Calculated properties

Compound & Symmetry & Theory & Computed band gap [eV] \\
\hline
Ru3HfB & No. 221 & mBEEF & 0.00 \\